Calculated properties

| Compound | Space group | System | Functional | Remark | Result |
|---|---|---|---|---|---|
| rock-salt YS | Fm-3m | r2SCAN structure | HSE06 + Boltzmann transport with a constant mean free path | not checked against measurements | transverse orbital magnetoresistance Δρ/ρ (averaged over three axes, with field times mean free path at 100 T nm) 0.51 %; transverse orbital magnetoresistance Δρ/ρ (averaged over three axes, with field times mean free path at 1000 T nm) 9.3 %; longitudinal orbital magnetoresistance Δρ/ρ (averaged over three axes, with field times mean free path at 100 T nm) 0.30 %; longitudinal orbital magnetoresistance Δρ/ρ (averaged over three axes, with field times mean free path at 1000 T nm) 2.3 % |
| amorphous InGaZnO4 with a low mass density of 4.75 g cm⁻³ | - | O atom (bonded to 1 In and 2 Ga at 1.86 to 2.23 Å), defect-free, quenched sample 2 | DFT-r2SCAN | such values missed their lab check; a learned potential made the glass | quadrupole coupling C_Q of ¹⁷O 4.12 MHz; field-gradient asymmetry η 0.13 |
| the gas-phase reaction Ge(CH2Ph)Cl3 → GeCl3 + CH2Ph | - | - | r2SCAN-D4//PBE0-D3(BJ) | - | bond dissociation enthalpy at 298 K 244.4 kJ/mol |
| gaseous TaO(NH2) | - | name: amidooxotantalum | PBE0-D3(BJ)//ωB97X-D3(BJ) | not checked against measurements | vertical ionization energy 7.22 eV; adiabatic ionization energy 7.11 eV; vertical electron affinity 0.83 eV; adiabatic electron affinity 0.95 eV; anion vertical detachment energy 1.24 eV |